Relaxed structures from a DFT study of Al on Si's site near the interface of SiO2 on Si(001) (model 3)

They can include metastable forms and reference structures, such as a clean host or a free molecule. Learned potentials proposed many of the starting structures, and made any amorphous part.

A periodic cell (AlH6O69Si132, net moment 1 μB), relaxed in r2SCAN:
208
Lattice="10.8886 0 0 0 10.8886 0 0.5359 0.1607 30.0152" pbc="T T T"
O 2.759 8.18 0.2
O 8.35 2.762 0.309
Si 4.393 4.133 0.598
Si 1.602 7.1 0.607
Si 3.899 9.323 0.57
Si 1.298 1.294 0.716
Si 7.256 1.608 0.742
Si 9.118 9.128 0.73
Si 7.44 7.392 0.751
Si 9.478 3.816 0.85
Si 2.806 5.419 1.861
Si 5.558 8.227 1.925
Si 2.83 0.034 1.981
Si 8.329 5.555 1.982
Si 0.059 8.235 1.996
Si 5.67 2.805 2.06
Si 8.291 10.874 2.11
Si 0.072 2.63 2.196
Si 4.227 1.403 3.32
Si 1.496 4.101 3.342
Si 4.214 6.783 3.251
Si 1.451 9.586 3.349
Si 6.978 4.19 3.393
Si 9.701 6.817 3.402
Si 6.832 9.575 3.398
Si 9.629 1.289 3.515
Si 2.849 8.168 4.649
Si 2.863 2.748 4.711
Si 5.553 5.495 4.731
Si 8.265 8.19 4.714
Si 5.531 0.058 4.765
Si 8.287 2.76 4.77
Si 0.161 5.451 4.752
Si 0.139 10.862 4.832
Si 1.502 1.388 6.1
Si 6.914 1.404 6.112
Si 4.215 4.11 6.082
Si 9.679 4.093 6.108
Si 1.52 6.829 6.076
Si 6.921 6.84 6.096
Si 4.175 9.536 6.066
Si 9.625 9.514 6.122
Si 8.294 5.457 7.443
Si 0.137 2.729 7.479
Si 5.564 2.761 7.468
Si 2.863 5.469 7.462
Si 5.552 8.203 7.453
Si 11.018 8.159 7.451
Si 2.838 10.896 7.455
Si 8.282 10.915 7.469
Si 4.199 1.386 8.793
Si 9.652 1.373 8.841
Si 1.507 4.091 8.816
Si 6.944 4.105 8.822
Si 4.218 6.832 8.834
Si 9.666 6.797 8.805
Si 1.472 9.535 8.811
Si 6.908 9.562 8.82
Si 8.285 8.163 10.133
Si 5.543 0.054 10.169
Si 2.871 2.737 10.184
Si 8.289 2.743 10.206
Si 11.024 5.434 10.169
Si 5.594 5.465 10.187
Si 2.838 8.194 10.189
Si 11.015 10.886 10.191
Si 1.515 1.361 11.529
Si 4.246 4.097 11.549
Si 1.5 6.779 11.526
Si 6.962 6.821 11.544
Si 9.623 9.502 11.505
Si 4.189 9.595 11.533
Si 6.877 1.407 11.556
Si 9.677 4.096 11.558
Si 10.959 8.091 12.842
Si 5.578 8.227 12.825
Si 8.214 10.85 12.82
Si 11.057 2.714 12.876
Si 2.905 5.457 12.903
Si 8.322 5.459 12.934
Si 5.566 2.782 12.998
Si 2.849 10.93 12.96
Si 9.596 1.317 14.083
Si 1.432 9.436 14.137
Si 1.563 4.06 14.239
Si 4.279 6.896 14.214
Si 9.667 6.793 14.343
Si 6.89 9.526 14.262
Si 4.206 1.414 14.387
Si 6.972 4.163 14.359
Si 10.888 10.753 15.396
Si 2.817 8.18 15.533
Si 8.382 2.68 15.553
Si 11.103 5.391 15.608
Si 8.268 8.198 15.648
Si 5.765 5.765 15.659
Si 5.583 10.903 15.679
Si 3.054 2.979 15.763
O 1.078 0.891 16.086
Si 10.122 3.64 16.804
Si 7.264 1.144 16.933
Si 4.22 4.633 16.875
Si 1.792 6.568 16.904
Si 4.009 9.636 16.899
Si 9.41 9.758 16.919
Si 0.838 1.998 17.247
O 2.351 2.604 17.253
Si 6.918 7.13 17.253
O 3.014 5.611 17.433
O 8.35 10.906 17.44
H 3.099 10.57 17.62
O 5.007 3.999 18.147
O 6.729 1.975 18.228
H 9.736 4.013 18.176
O 1.077 7.216 18.212
O 9.991 8.991 18.244
Si 5.39 8.538 18.386
O 0.333 1.187 18.548
Si 6.303 3.39 18.887
O 7.556 4.43 18.862
O 9.56 6.424 18.925
Si 10.613 7.668 18.963
Si 7.987 5.993 19.109
O 6.013 9.809 19.238
O 4.771 7.508 19.51
Si 10.928 1.206 20.139
O 5.845 3.112 20.392
O 9.333 1.137 20.466
O 11.027 8.098 20.462
O 4.674 0.77 20.739
O 0.666 2.578 20.684
O 7.716 6.263 20.693
Si 5.668 10.386 20.726
O 0.706 10.741 20.749
O 3.254 2.935 20.982
Si 4.57 7.645 21.123
Si 4.714 2.317 21.228
O 1.599 4.935 21.433
Si 10.936 9.41 21.41
O 7.048 10.883 21.376
O 3.048 7.228 21.464
O 4.931 9.178 21.526
Si 8.609 0.242 21.625
Si 1.792 3.314 21.575
O 9.358 9.694 21.66
O 5.526 6.649 21.944
Si 7.007 6.044 22.144
Si 2.369 6.042 22.333
O 6.958 4.49 22.605
O 5.185 2.481 22.767
O 0.803 9.133 22.798
O 8.797 0.997 23.029
O 1.563 2.768 23.072
O 3.522 5.218 23.112
O 7.737 6.876 23.313
O 1.426 6.682 23.467
Si 6.192 3.449 23.599
H 2.004 3.185 23.821
Si 0.678 8.021 23.966
O 10.042 7.623 24.189
O 7.204 2.514 24.43
Si 8.101 1.167 24.479
O 5.349 4.318 24.673
Si 3.935 5.091 24.666
Si 8.598 7.133 24.657
O 7.233 10.721 24.794
O 2.738 4.184 25.294
O 4.051 6.54 25.349
O 1.287 8.604 25.325
O 9.3 1.411 25.539
O 8.727 5.74 25.497
O 7.974 8.287 25.584
O 5.459 8.792 25.596
Si 6.922 9.502 25.85
H 2.754 10.624 25.775
O 0.702 2.728 26.131
Si 4.558 7.694 26.377
Si 2.129 9.461 26.411
Si 10.124 2.233 26.647
Si 1.976 3.605 26.599
O 9.312 3.589 27.034
Si 8.906 5.162 26.997
O 3.265 8.451 27
O 7.009 10.087 27.318
O 3.004 2.679 27.412
O 5.102 4.295 27.41
O 1.542 4.872 27.502
O 5.398 6.932 27.548
O 5.364 1.591 27.602
O 1.124 9.982 27.577
O 7.518 5.339 27.793
O 10.073 6.031 27.753
O 10.368 1.206 27.888
Si 4.519 2.866 27.97
Si 5.944 5.507 28.082
Al 6.149 0.247 28.386
Si 0.523 5.559 28.538
Si 11.034 10.785 28.576
O 9.934 9.746 29.184
O 1.318 6.756 29.291
H 7.71 7.283 29.338
O 4.992 10.173 29.276
O 7.247 0.995 29.502
O 4.41 3.138 29.589
O 10.953 4.459 29.63
O 5.734 5.409 29.707
H 2.371 2.399 29.755
O 0.94 0.355 29.912

A periodic cell (AlH6O69Si132, charge -1), relaxed in r2SCAN:
208
Lattice="10.8886 0 0 0 10.8886 0 0.5359 0.1607 30.0152" pbc="T T T"
O 2.767 8.184 0.186
O 8.349 2.774 0.29
Si 4.398 4.143 0.617
Si 1.612 7.107 0.622
Si 3.902 9.33 0.577
Si 1.308 1.313 0.741
Si 7.257 1.618 0.753
Si 7.455 7.408 0.769
Si 9.136 9.14 0.755
Si 9.474 3.819 0.855
Si 2.805 5.425 1.849
Si 5.561 8.239 1.919
Si 2.838 0.037 1.98
Si 8.341 5.56 1.978
Si 0.075 8.238 1.992
Si 5.684 2.817 2.051
Si 8.291 10.892 2.096
Si 0.057 2.636 2.201
Si 4.235 1.416 3.317
Si 1.498 4.105 3.339
Si 4.221 6.786 3.251
Si 6.988 4.198 3.4
Si 9.712 6.823 3.402
Si 1.458 9.592 3.36
Si 6.837 9.587 3.393
Si 9.63 1.284 3.53
Si 2.856 8.172 4.636
Si 2.868 2.755 4.699
Si 0.167 5.455 4.746
Si 5.559 5.499 4.721
Si 8.27 8.199 4.697
Si 5.536 0.066 4.755
Si 8.293 2.764 4.76
Si 0.147 10.869 4.829
Si 1.51 1.396 6.097
Si 6.918 1.412 6.109
Si 4.219 4.116 6.077
Si 9.683 4.096 6.103
Si 1.527 6.836 6.071
Si 6.927 6.849 6.087
Si 4.179 9.541 6.058
Si 9.629 9.518 6.118
Si 2.868 5.476 7.449
Si 8.298 5.464 7.429
Si 0.132 8.164 7.438
Si 5.559 8.21 7.439
Si 2.844 10.902 7.442
Si 0.143 2.736 7.468
Si 5.567 2.766 7.456
Si 8.287 10.921 7.456
Si 4.204 1.39 8.786
Si 9.656 1.379 8.831
Si 1.511 4.099 8.808
Si 6.948 4.112 8.812
Si 4.224 6.839 8.823
Si 9.67 6.802 8.795
Si 1.476 9.541 8.8
Si 6.913 9.569 8.812
Si 8.29 8.169 10.12
Si 5.548 0.06 10.158
Si 2.874 2.742 10.171
Si 8.293 2.748 10.192
Si 11.028 5.439 10.157
Si 5.598 5.471 10.174
Si 2.841 8.2 10.174
Si 11.019 10.892 10.178
Si 1.519 1.368 11.518
Si 6.882 1.412 11.546
Si 4.25 4.103 11.537
Si 9.68 4.101 11.547
Si 1.503 6.786 11.515
Si 6.966 6.827 11.532
Si 9.627 9.508 11.493
Si 4.192 9.601 11.522
Si 10.962 8.097 12.829
Si 5.581 8.232 12.812
Si 8.219 10.856 12.809
Si 11.06 2.72 12.863
Si 2.909 5.464 12.889
Si 8.325 5.464 12.921
Si 2.852 10.936 12.947
Si 5.569 2.787 12.985
Si 9.602 1.323 14.073
Si 1.434 9.443 14.127
Si 1.566 4.066 14.227
Si 4.282 6.902 14.203
Si 6.975 4.168 14.347
Si 9.669 6.799 14.331
Si 6.892 9.532 14.25
Si 4.209 1.42 14.376
Si 10.89 10.758 15.386
Si 8.384 2.685 15.54
Si 2.819 8.186 15.522
Si 11.106 5.397 15.595
Si 5.767 5.769 15.648
Si 8.268 8.201 15.637
Si 3.055 2.985 15.75
Si 5.586 10.908 15.669
O 1.08 0.886 16.093
Si 10.124 3.646 16.79
Si 7.268 1.15 16.921
Si 4.222 4.638 16.863
Si 1.795 6.572 16.891
Si 4.012 9.64 16.89
Si 9.41 9.761 16.904
Si 0.84 2.007 17.239
O 2.353 2.611 17.244
Si 6.919 7.135 17.245
O 3.017 5.615 17.426
O 8.353 10.912 17.434
H 3.107 10.573 17.618
O 5.008 4.005 18.139
O 6.733 1.979 18.22
H 9.737 4.019 18.163
O 1.079 7.218 18.203
O 9.993 8.996 18.234
Si 5.392 8.541 18.378
O 0.34 1.209 18.552
Si 6.304 3.395 18.876
O 7.558 4.434 18.861
O 9.562 6.429 18.922
Si 10.615 7.673 18.951
Si 7.987 6 19.101
O 6.016 9.811 19.236
O 4.774 7.514 19.509
Si 10.93 1.217 20.139
O 5.846 3.115 20.382
O 9.335 1.147 20.465
O 11.03 8.105 20.45
O 4.676 0.774 20.734
O 0.667 2.583 20.7
O 7.719 6.268 20.688
Si 5.67 10.391 20.72
O 0.706 10.748 20.744
O 3.257 2.938 20.981
Si 4.575 7.65 21.121
Si 4.718 2.321 21.223
O 1.605 4.941 21.437
Si 10.936 9.415 21.4
O 7.05 10.892 21.37
O 3.055 7.232 21.465
O 4.934 9.185 21.524
Si 8.611 0.249 21.622
Si 1.798 3.32 21.584
O 9.357 9.699 21.647
O 5.533 6.657 21.944
Si 7.014 6.051 22.142
Si 2.374 6.049 22.339
O 6.961 4.495 22.599
O 5.191 2.485 22.761
O 0.801 9.138 22.788
O 8.803 0.998 23.027
O 1.577 2.778 23.082
O 3.525 5.224 23.118
O 7.748 6.879 23.31
O 1.425 6.692 23.464
Si 6.197 3.454 23.596
H 2.01 3.2 23.834
Si 0.681 8.034 23.965
O 10.045 7.638 24.191
O 7.211 2.519 24.42
Si 8.109 1.172 24.48
O 5.352 4.321 24.668
Si 3.939 5.095 24.675
Si 8.602 7.142 24.662
O 7.236 10.729 24.79
O 2.742 4.188 25.298
O 4.059 6.548 25.347
O 1.3 8.623 25.313
O 9.311 1.421 25.531
O 8.736 5.752 25.499
O 7.973 8.299 25.579
O 5.46 8.8 25.594
H 2.769 10.631 25.778
Si 6.921 9.514 25.855
O 0.707 2.736 26.136
Si 4.562 7.701 26.382
Si 2.134 9.473 26.415
Si 1.98 3.614 26.612
Si 10.129 2.239 26.652
O 9.311 3.595 27.022
Si 8.911 5.17 27.004
O 3.265 8.454 26.995
O 7.007 10.104 27.316
O 3.009 2.69 27.42
O 5.104 4.305 27.406
O 1.542 4.888 27.499
O 5.405 6.938 27.544
O 5.364 1.598 27.592
O 1.122 9.994 27.566
O 7.518 5.346 27.786
O 10.08 6.035 27.756
O 10.366 1.207 27.882
Si 4.528 2.875 27.979
Si 5.946 5.513 28.092
Al 6.149 0.261 28.399
Si 0.528 5.565 28.553
Si 11.044 10.796 28.586
O 9.955 9.756 29.2
O 1.321 6.762 29.298
O 4.99 10.179 29.273
H 7.732 7.297 29.353
O 7.248 1.014 29.499
O 4.433 3.146 29.591
O 10.958 4.454 29.628
O 5.735 5.419 29.708
H 2.39 2.438 29.804
O 0.974 0.386 29.892

A periodic cell (AlH6O69Si132, charge -1), relaxed in HSE06:
208
Lattice="10.8886 0 0 0 10.8886 0 0.5359 0.1607 30.0152" pbc="T T T"
O 2.772 8.167 0.226
O 8.339 2.767 0.332
Si 4.4 4.141 0.632
Si 3.905 9.312 0.612
Si 1.617 7.091 0.653
Si 1.308 1.295 0.759
Si 7.253 1.606 0.782
Si 7.461 7.401 0.812
Si 9.142 9.135 0.785
Si 9.466 3.809 0.889
Si 2.814 5.418 1.877
Si 2.829 0.017 2.005
Si 8.338 5.549 2.014
Si 0.075 8.223 2.017
Si 5.562 8.227 1.952
Si 5.675 2.805 2.068
Si 8.29 10.883 2.123
Si 0.059 2.622 2.218
Si 4.227 1.403 3.334
Si 4.222 6.776 3.279
Si 1.499 4.093 3.355
Si 6.979 4.185 3.42
Si 9.711 6.813 3.426
Si 1.453 9.577 3.385
Si 6.837 9.578 3.416
Si 9.631 1.275 3.55
Si 2.864 2.743 4.714
Si 5.557 5.487 4.741
Si 2.854 8.16 4.656
Si 8.268 8.189 4.714
Si 5.532 0.058 4.77
Si 8.289 2.753 4.773
Si 0.168 5.443 4.76
Si 0.143 10.858 4.846
Si 1.506 1.387 6.11
Si 6.914 1.403 6.119
Si 4.213 4.105 6.09
Si 9.68 4.086 6.112
Si 1.524 6.824 6.084
Si 6.925 6.839 6.1
Si 4.176 9.533 6.07
Si 9.625 9.508 6.13
Si 8.296 5.454 7.435
Si 5.555 8.201 7.447
Si 11.017 8.153 7.444
Si 2.841 10.893 7.45
Si 0.138 2.726 7.474
Si 5.563 2.757 7.463
Si 2.864 5.465 7.458
Si 8.281 10.912 7.462
Si 4.201 1.381 8.788
Si 9.65 1.37 8.834
Si 1.505 4.09 8.812
Si 6.944 4.102 8.813
Si 4.219 6.83 8.826
Si 9.666 6.793 8.797
Si 1.47 9.532 8.802
Si 6.908 9.561 8.815
Si 8.285 8.16 10.116
Si 2.87 2.733 10.167
Si 8.286 2.739 10.19
Si 11.023 5.432 10.155
Si 5.594 5.462 10.17
Si 2.835 8.192 10.172
Si 5.544 10.94 10.157
Si 11.013 10.882 10.174
Si 1.514 1.358 11.509
Si 6.876 1.404 11.543
Si 4.244 4.094 11.528
Si 9.672 4.094 11.538
Si 1.497 6.779 11.512
Si 6.959 6.82 11.524
Si 9.622 9.5 11.486
Si 4.184 9.594 11.514
Si 11.053 2.712 12.845
Si 10.956 8.093 12.822
Si 5.572 8.224 12.798
Si 8.213 10.845 12.8
Si 2.905 5.456 12.878
Si 8.316 5.457 12.907
Si 2.845 10.928 12.936
Si 5.56 2.779 12.975
Si 9.599 1.317 14.054
Si 1.429 9.441 14.118
Si 1.557 4.058 14.204
Si 4.276 6.895 14.189
Si 6.88 9.522 14.234
Si 6.964 4.165 14.329
Si 9.656 6.794 14.313
Si 4.198 1.412 14.363
Si 10.876 10.752 15.371
Si 8.375 2.678 15.509
Si 2.815 8.179 15.507
Si 11.099 5.391 15.561
Si 5.758 5.763 15.633
Si 8.244 8.184 15.62
Si 5.577 10.899 15.649
Si 3.036 2.975 15.729
O 1.052 0.862 16.113
Si 10.111 3.646 16.751
Si 4.207 4.629 16.837
Si 7.26 1.147 16.892
Si 1.784 6.561 16.864
Si 4.012 9.629 16.875
Si 9.387 9.749 16.871
Si 0.821 2.01 17.229
O 2.333 2.607 17.218
Si 6.904 7.123 17.239
O 3.004 5.606 17.395
O 8.34 10.905 17.397
H 3.105 10.562 17.597
O 5.002 3.999 18.107
H 9.711 4.037 18.114
O 6.727 1.985 18.183
O 1.056 7.201 18.169
O 9.979 8.98 18.19
Si 5.383 8.534 18.375
O 11.206 1.258 18.563
Si 6.291 3.39 18.852
O 7.543 4.43 18.85
O 9.546 6.43 18.915
Si 10.602 7.67 18.921
Si 7.977 5.99 19.097
O 6.001 9.806 19.229
O 4.772 7.513 19.511
Si 10.916 1.236 20.148
O 5.82 3.105 20.351
O 11.027 8.122 20.409
O 9.325 1.164 20.484
O 4.667 0.767 20.724
O 0.654 2.59 20.73
O 7.715 6.249 20.684
Si 5.661 10.387 20.711
O 0.692 10.759 20.726
O 3.243 2.927 20.991
Si 4.58 7.65 21.122
Si 4.707 2.314 21.209
Si 10.924 9.42 21.369
O 7.042 10.886 21.354
O 1.606 4.938 21.462
O 3.065 7.22 21.467
O 4.925 9.187 21.518
Si 8.6 0.242 21.618
Si 1.794 3.318 21.605
O 9.347 9.695 21.612
O 5.552 6.678 21.95
Si 7.022 6.049 22.144
Si 2.375 6.053 22.351
O 6.939 4.497 22.602
O 5.194 2.476 22.739
O 0.78 9.139 22.758
O 8.787 0.956 23.039
O 1.582 2.774 23.101
O 3.519 5.234 23.137
O 7.781 6.857 23.307
O 1.425 6.714 23.461
Si 6.184 3.443 23.587
H 1.993 3.206 23.855
Si 0.681 8.057 23.954
O 10.054 7.656 24.216
O 7.205 2.511 24.401
Si 8.099 1.165 24.487
O 5.329 4.284 24.668
Si 3.932 5.084 24.689
Si 8.612 7.145 24.667
O 7.22 10.736 24.826
O 2.724 4.196 25.315
O 1.318 8.675 25.278
O 4.078 6.53 25.363
O 9.304 1.435 25.525
O 8.753 5.766 25.519
O 7.959 8.301 25.566
O 5.452 8.793 25.628
H 2.796 10.646 25.837
Si 6.911 9.51 25.876
O 0.709 2.727 26.161
Si 4.557 7.685 26.402
Si 2.136 9.476 26.424
Si 1.98 3.607 26.631
Si 10.123 2.234 26.658
O 9.314 3.595 27.027
Si 8.921 5.171 27.017
O 3.246 8.428 26.994
O 7.001 10.088 27.34
O 3.024 2.689 27.422
O 5.137 4.281 27.423
O 1.541 4.862 27.538
O 5.359 1.579 27.64
O 5.392 6.919 27.565
O 1.104 9.974 27.568
O 7.528 5.358 27.795
O 10.092 6.023 27.776
O 10.35 1.184 27.873
Si 4.535 2.867 28
Si 5.956 5.502 28.108
Al 6.152 0.242 28.434
Si 0.529 5.549 28.585
Si 11.037 10.784 28.59
O 9.961 9.75 29.231
O 1.33 6.735 29.334
O 5.004 10.159 29.316
H 7.741 7.284 29.398
O 7.249 0.998 29.532
O 4.414 3.16 29.604
O 10.941 4.452 29.661
O 5.748 5.405 29.722
H 2.422 2.422 29.844
O 0.977 0.394 29.88

A periodic cell (AlH6O69Si132, net moment 1 μB), relaxed in HSE06:
208
Lattice="10.8886 0 0 0 10.8886 0 0.5359 0.1607 30.0152" pbc="T T T"
O 2.768 8.172 0.237
O 8.347 2.763 0.35
Si 4.403 4.137 0.609
Si 1.613 7.092 0.633
Si 3.907 9.314 0.602
Si 1.304 1.284 0.73
Si 7.258 1.605 0.766
Si 7.45 7.393 0.788
Si 9.127 9.129 0.753
Si 9.477 3.816 0.881
Si 2.821 5.418 1.888
Si 2.826 0.023 2.001
Si 8.331 5.552 2.015
Si 0.064 8.229 2.019
Si 5.565 8.223 1.954
Si 5.667 2.8 2.081
Si 8.295 10.87 2.137
Si 0.079 2.624 2.209
Si 4.224 1.396 3.336
Si 4.221 6.78 3.275
Si 1.503 4.096 3.356
Si 6.976 4.185 3.412
Si 9.706 6.815 3.424
Si 1.452 9.579 3.37
Si 6.836 9.571 3.419
Si 9.635 1.29 3.532
Si 2.864 2.744 4.725
Si 2.852 8.163 4.666
Si 8.268 8.186 4.729
Si 5.531 0.056 4.778
Si 8.289 2.757 4.782
Si 0.168 5.445 4.764
Si 5.554 5.491 4.75
Si 0.141 10.857 4.847
Si 1.503 1.386 6.11
Si 6.915 1.402 6.121
Si 4.214 4.106 6.093
Si 9.681 4.091 6.115
Si 1.522 6.825 6.087
Si 6.924 6.837 6.108
Si 4.176 9.533 6.075
Si 9.624 9.511 6.133
Si 8.297 5.453 7.447
Si 0.136 2.727 7.483
Si 5.566 2.758 7.472
Si 2.863 5.466 7.468
Si 5.552 8.201 7.457
Si 11.019 8.155 7.453
Si 2.839 10.893 7.459
Si 8.281 10.913 7.473
Si 4.199 1.384 8.793
Si 9.65 1.371 8.841
Si 1.505 4.09 8.817
Si 6.945 4.103 8.822
Si 4.217 6.83 8.835
Si 9.666 6.795 8.804
Si 1.471 9.532 8.81
Si 6.907 9.56 8.821
Si 8.284 8.161 10.126
Si 2.87 2.734 10.177
Si 8.286 2.74 10.201
Si 11.023 5.434 10.164
Si 5.594 5.463 10.18
Si 2.835 8.192 10.184
Si 5.543 10.941 10.165
Si 11.014 10.883 10.184
Si 1.514 1.359 11.516
Si 6.875 1.405 11.55
Si 4.244 4.095 11.536
Si 9.673 4.096 11.546
Si 1.497 6.778 11.521
Si 6.959 6.82 11.532
Si 9.622 9.501 11.494
Si 4.185 9.595 11.522
Si 10.956 8.093 12.83
Si 5.572 8.225 12.807
Si 8.212 10.845 12.806
Si 11.054 2.713 12.854
Si 2.905 5.456 12.887
Si 8.317 5.458 12.916
Si 2.846 10.929 12.945
Si 5.56 2.78 12.984
Si 9.597 1.318 14.059
Si 1.43 9.44 14.124
Si 1.558 4.058 14.213
Si 4.277 6.895 14.196
Si 6.881 9.523 14.242
Si 6.965 4.165 14.337
Si 9.657 6.794 14.321
Si 4.199 1.412 14.37
Si 10.878 10.753 15.376
Si 8.376 2.679 15.517
Si 2.817 8.179 15.513
Si 11.1 5.391 15.57
Si 5.759 5.764 15.64
Si 8.247 8.187 15.627
Si 3.038 2.976 15.738
Si 5.578 10.9 15.656
O 1.055 0.874 16.1
Si 10.113 3.646 16.76
Si 4.209 4.629 16.847
Si 7.26 1.148 16.899
Si 1.785 6.563 16.872
Si 4.011 9.631 16.881
Si 9.391 9.751 16.88
Si 0.823 2.008 17.232
O 2.335 2.606 17.223
Si 6.907 7.124 17.243
O 3.005 5.607 17.398
O 8.341 10.906 17.399
H 3.101 10.567 17.594
O 5.005 3.999 18.112
H 9.712 4.036 18.122
O 6.727 1.986 18.187
O 1.058 7.205 18.173
O 9.981 8.981 18.196
Si 5.384 8.537 18.379
O 11.203 1.242 18.555
O 7.546 4.43 18.849
Si 6.294 3.39 18.859
O 9.549 6.429 18.915
Si 10.604 7.67 18.928
Si 7.981 5.989 19.1
O 6.002 9.809 19.229
O 4.774 7.512 19.509
Si 10.918 1.232 20.143
O 5.826 3.105 20.357
O 11.029 8.12 20.415
O 9.328 1.161 20.482
O 4.668 0.768 20.727
O 0.658 2.591 20.709
O 7.716 6.25 20.684
Si 5.663 10.388 20.713
O 0.696 10.758 20.727
O 3.246 2.931 20.987
Si 4.58 7.65 21.12
Si 4.707 2.314 21.211
Si 10.929 9.421 21.373
O 7.044 10.884 21.357
O 1.605 4.939 21.455
O 3.064 7.222 21.462
O 4.928 9.185 21.518
Si 8.603 0.241 21.617
Si 1.792 3.318 21.591
O 9.351 9.697 21.619
O 5.549 6.674 21.948
Si 7.019 6.048 22.141
Si 2.374 6.053 22.341
O 6.942 4.497 22.603
O 5.192 2.477 22.742
O 0.786 9.14 22.763
O 8.787 0.96 23.038
O 1.571 2.77 23.086
O 3.521 5.234 23.129
O 7.776 6.86 23.305
O 1.43 6.71 23.46
Si 6.185 3.444 23.586
H 1.994 3.197 23.837
Si 0.683 8.052 23.95
O 10.056 7.649 24.212
O 7.203 2.511 24.407
Si 8.097 1.166 24.481
O 5.332 4.288 24.669
Si 3.935 5.087 24.677
Si 8.613 7.143 24.658
O 7.222 10.736 24.828
O 2.729 4.198 25.31
O 1.311 8.663 25.285
O 4.077 6.529 25.363
O 9.3 1.432 25.53
O 8.75 5.762 25.512
O 7.964 8.296 25.567
O 5.456 8.793 25.628
H 2.788 10.647 25.829
Si 6.918 9.505 25.868
O 0.71 2.725 26.152
Si 4.557 7.686 26.394
Si 2.136 9.472 26.415
Si 10.125 2.235 26.648
Si 1.982 3.605 26.615
O 9.321 3.596 27.034
Si 8.921 5.17 27.006
O 3.25 8.432 26.995
O 7.009 10.077 27.339
O 3.023 2.686 27.415
O 5.139 4.279 27.424
O 1.544 4.855 27.535
O 5.364 1.579 27.645
O 5.389 6.92 27.567
O 1.113 9.97 27.575
O 7.532 5.356 27.797
O 10.089 6.027 27.772
O 10.358 1.191 27.875
Si 4.531 2.865 27.987
Si 5.959 5.503 28.094
Al 6.158 0.236 28.415
Si 0.529 5.55 28.565
Si 11.033 10.782 28.575
O 9.945 9.748 29.211
O 1.332 6.736 29.323
O 5.012 10.161 29.316
H 7.724 7.275 29.377
O 7.253 0.989 29.53
O 4.403 3.157 29.6
O 10.943 4.464 29.66
O 5.752 5.402 29.718
H 2.408 2.392 29.792
O 0.949 0.371 29.897
